Simulation summary

BiSbTe3 (P2/m), Cd_{Sb} defect, an ordered alloy | HSE06 | nearest-neighbour Cd–Te distance, charge state -1: 2.94 Å | Δr(Cd) from the lattice site, q = -1: 0.11 Å